{"compound": "a-HfO2 with an OH site density of 6.7 sites/nm²", "system": "reaction [C6H4FN]H* + Hf(NMe2)4 → [C6H4FN]Hf(NMe2)3* + HNMe2 (Hf(NMe2)4 = tetrakis(dimethylamido)hafnium) at a full inhibitor layer of FC6H4NH2 (bound by FC6H4NH2 + OH* → C6H5NF* + H2O; 3.3 per nm²), less one molecule per cell,, 1.19 nm² cell", "method": "rev-vdW-DF2//r2SCAN+rVV10", "remark": "not checked against measurements; one patch of a glass that a learned potential made; other bonds change too", "reaction energy from the separated reactants to the adsorbed products [eV]": -1.06, "reaction energy between isolated reactants and isolated products [eV]": -0.76}